[scalar-relativistic PBE0] chlorine–palladium neutral-atom pair in isolation, lowest-energy state found, with respect to the isolated atoms (remark: not checked against measurements): interaction energy ΔE_int at 1.2 Å = 40.96 eV, interaction energy ΔE_int at 1.3 Å = 25.32 eV, interaction energy ΔE_int at 1.4 Å = 15.15 eV, interaction energy ΔE_int at 1.5 Å = 8.474 eV, interaction energy ΔE_int at 1.6 Å = 4.099 eV, interaction energy ΔE_int at 1.8 Å = -0.605 eV
[r2SCAN] polar orthorhombic (Pca21) ZrO2 with Y on 3.12% of the cation sites and Nb on 3.12% of the cation sites, fully relaxed at zero stress, one Zr30YNbO64 special quasirandom structure, uniform switching path that exchanges the polar and spacer layers (remark: not checked against measurements; another path to the same state is lower): switching barrier Eb = 72.7 meV per formula unit
[r2SCAN + dilute-defect thermodynamics] Pt2Al3 [P-3m1, trigonal], Pt-on-Al antisite defect (PtAl), Al site, Wyckoff position 2d (remark: not checked against measurements): effective energy of formation of the defect at low temperature, stoichiometric crystal = 2.73 eV
[RPBE//rev-vdW-DF2] Ir(CH2CHCH2)2* + O* -> Ir(CH2CHCH2)(CH2CCH2)* + OH* on Ir (211) (remark: this method puts whole depositions too far uphill): ΔE_rxn (species adsorbed separately) = -0.06 eV
[rev-vdW-DF2] N* on Rh(111) with 11.9 pre-adsorbed F* per nm², simulation cell of 1.01 nm² in the surface plane: sum of net atomic Bader charges over the adsorbate = -0.52 e, Δφ on adsorption = 0.20 eV, largest harmonic frequency of the adsorbed species = 548 cm-1
[B2GP-PLYP-D3(BJ)//ωB97X-D3(BJ)] gas-phase dissociative electron attachment e⁻ + VO(OMe)3 → VO(OMe)2 + OCH3⁻ (remark: not checked against measurements): reaction threshold energy from thermochemistry at 0 K = 2.59 eV
[r2SCAN+rVV10 with HSE06 band edges] zinc-blende indium arsenide [F-43m, cubic], Te substituting for As (TeAs), Δμi = 0 for all elements, relative to the elemental phases (remark: not checked against measurements): defect formation energy with EF halfway between the VBM and CBM = -0.41 eV, lowest-formation-energy charge state at midgap = 1 e
[r2SCAN+rVV10] yttrium–titanium co-doped tetragonal Hf0.5Zr0.5O2 (P42/nmc), on 6.25% and 3.12% of cation sites respectively, with 1.56% of O sites vacant as compensation, zero stress, one Zr15Hf14Y2TiO63 special quasirandom structure (SQS) (remark: not checked against measurements): mean electronic dielectric constant = 4.91